DFT results

compound & space group & case & functional & density of states within about 0.2 eV of the Fermi level [states/eV per atom] \\
\hline
orthorhombic Al$_{3}$NiCo & Imm2, No. 44 & under biaxial strain of +1% in the (100) plane & LDA & 0.643 \\